Simulation summary

TlYTe2 (R-3m, #166); DD-r2SCANH with spin-orbit coupling; calculated VBM–CBM gap: 1.14 eV
Ag2SiS3 (Cmc2_1, #36); HSE06 hybrid DFT; calculated VBM–CBM gap: 2.43 eV